r2SCAN-L predicts that a neutral O vacancy (next to 2 Cd and 4 Mg) in MgCdZnO3 (P2/m) (24-atom cell, from the pure elements) (remark: doubtful: it includes the strain energy of another functional's geometry) has a formation energy E$_f$ of 4.30 eV.
r2SCAN+D3(BJ) predicts that neutral antisite aluminum on the antimony sublattice (AlSb) (site 1 of 2) in Al2 P1 Sb1 (R3m, no. 160) (pure-element reservoirs, 72-atom supercell) (remark: doubtful: it includes the strain energy of another functional's geometry) has a formation energy E$_f$ of 2.29 eV.
DFT-PBEsol predicts that a neutral missing zirconium atom (VZr) (8-fold site) in Fe2 Ru1 Zr3 (P4/mmm, no. 123) (pure-element reservoirs, 24-atom supercell) has a formation energy E$_f$ of 4.06 eV.
DFT (LDA) predicts that a neutral nitrogen interstitial defect (N$_{i}$) in Ag4 Cu3 (R-3m, no. 166) (supercell of 28 atoms, under copper-rich conditions) (remark: doubtful: it includes the strain energy of another functional's geometry) has a formation energy E$_f$ of -0.10 eV.
DFT-PBEsol gives a neutral missing tungsten atom (VW) in Ba1 Co1 O6 Sr1 W1 (F-43m, no. 216) (pure-element reservoirs, 40-atom supercell) (remark: not the ground state) a formation energy E$_f$ of 7.35 eV.
DFT-r2SCAN predicts that a neutral carbon interstitial defect (C$_{i}$) in Mg3 Pt2 Zr1 (Pmc2$_1$, no. 26) (pure-element reservoirs, 24-atom supercell) has a formation energy E$_f$ of 0.83 eV.
DFT-r2SCAN predicts that neutral antisite selenium on the tellurium sublattice (SeTe) in Sc2 Se1 Te1 (P-6m2, no. 187) (pure-element reservoirs, 48-atom supercell) has a formation energy E$_f$ of -0.90 eV.
AM05 gives a neutral missing silver atom (VAg) (site 3 of 3) in Ag5 Pt7 (C2/m, no. 12) (supercell of 36 atoms, under silver-rich conditions) (remark: doubtful: it includes the strain energy of another functional's geometry) a formation energy E$_f$ of 1.50 eV.
DFT (LDA) predicts that a neutral Ti vacancy in Zr2Ti2VN5 (R-3m) (40-atom cell, from the pure elements) (remark: doubtful: it includes the strain energy of another functional's geometry) has a formation energy E$_f$ of 4.19 eV.
DFT (LDA) predicts that a neutral O vacancy in Sr2Zn2Sb2O (P63/mmc) (42-atom cell, from the pure elements) (remark: doubtful: it includes the strain energy of another functional's geometry) has a formation energy E$_f$ of 4.33 eV.
AM05 predicts that a neutral Zn vacancy (site 1 of 2) in Cd2Hg3Zn2Te7 (Cm) (42-atom cell, from the pure elements) (remark: doubtful: it includes the strain energy of another functional's geometry) has a formation energy E$_f$ of 1.95 eV.
DFT-PBEsol predicts that a neutral missing manganese atom (VMn) in Mn1 P1 Rb1 (P4/nmm, no. 129) (pure-element reservoirs, 24-atom supercell) (remark: doubtful: the run may have ended in a false, metastable or unconverged electronic or spin state) has a formation energy E$_f$ of 1.47 eV.